Simulation summary

Task: estimate the RPBE+D3(BJ) result for Cs3KCl2I2 in I4/mmm (remark: doubtful: it includes the strain energy of another functional's geometry).
Answer: energy of mixing from K2ClI and Cs2ClI in the P4/mmm structure 33.08 meV/atom